Calculated properties

Compound	Space group	Method	Result
PbZnS<sub>4</sub>C<sub>4</sub>N<sub>4</sub>	C2, monoclinic	r2SCAN	electronic dielectric constant 3.44; frequency of the softest optical mode at the Brillouin-zone center 29 1/cm; highest zone-centre vibrational frequency including the LO shift 2210 1/cm
ordered RbAt<sub>3</sub>I<sub>0.5</sub>Br<sub>0.5</sub>	P1, triclinic	r2SCAN	electronic dielectric constant 5.05
NbAlO<sub>4</sub>	P2/c, monoclinic	r2SCAN	electronic dielectric constant 4.64; frequency of the softest optical mode at the Brillouin-zone center 156 1/cm; highest zone-centre vibrational frequency including the LO shift 875 1/cm; average frequency of the IR-active modes 282 1/cm
SbSeBr	Pnma	r2SCAN	electronic dielectric constant 8.18
BeF<sub>2</sub>	P1, triclinic	r2SCAN	electronic dielectric constant 1.54
CaRbF<sub>3</sub>	Pm-3m, cubic	r2SCAN	electronic dielectric constant 2.08; frequency of the softest optical mode at the Brillouin-zone center 65 1/cm; highest zone-centre vibrational frequency including the LO shift 500 1/cm; average frequency of the IR-active modes 72 1/cm
NbRbB<sub>2</sub>O<sub>6</sub>	Pmn2<sub>1</sub>, orthorhombic	r2SCAN	electronic dielectric constant 3.16; frequency of the softest optical mode at the Brillouin-zone center 13 1/cm; highest zone-centre vibrational frequency including the LO shift 1535 1/cm
ordered Rb<sub>0.5</sub>Li<sub>0.5</sub>F	I-42d, tetragonal	r2SCAN	electronic dielectric constant 2.04; frequency of the softest optical mode at the Brillouin-zone center 84 1/cm; highest zone-centre vibrational frequency including the LO shift 585 1/cm; average frequency of the IR-active modes 110 1/cm
Sc2(CN2)3	C2/m	r2SCAN	electronic dielectric constant 4.41
Sc<sub>2</sub>Ni<sub>2</sub>Se<sub>3</sub>	Imm2, orthorhombic	r2SCAN	electronic dielectric constant 12.34; min. optical phonon freq. 102 1/cm; highest zone-centre vibrational frequency including the LO shift 294 1/cm; highest principal index of refraction 3.60; mean Born effective charge Z* of nickel -1.31 e
SrC<sub>4</sub>O<sub>4</sub>	P4/m, tetragonal	r2SCAN	electronic dielectric constant 3.05
Ti<sub>2</sub>BiKO<sub>6</sub>	R3, rhombohedral	HSE06	electronic dielectric constant 4.01; frequency of the softest optical mode at the Brillouin-zone center 121 1/cm; highest zone-centre vibrational frequency including the LO shift 767 1/cm
Ge<sub>3</sub>SeS<sub>2</sub>	Cmc2<sub>1</sub>, orthorhombic	r2SCAN	electronic dielectric constant 9.10; frequency of the softest optical mode at the Brillouin-zone center 55 1/cm; highest zone-centre vibrational frequency including the LO shift 330 1/cm
La3ScO6	P21/c	HSE06	electronic dielectric constant 4.18; frequency of the softest optical mode at the Brillouin-zone center 59 1/cm; highest zone-centre vibrational frequency including the LO shift 624 1/cm
NaLiSO4	P1	r2SCAN	electronic dielectric constant 2.21; min. optical phonon freq. 68 1/cm; highest zone-centre vibrational frequency including the LO shift 1225 1/cm; inverse effective dielectric constant (1/ε<sub>∞</sub> − 1/ε_0) 0.308
NaBrCl<sub>2</sub>	R-3m, rhombohedral	r2SCAN	electronic dielectric constant 3.07; frequency of the softest optical mode at the Brillouin-zone center 93 1/cm; highest zone-centre vibrational frequency including the LO shift 305 1/cm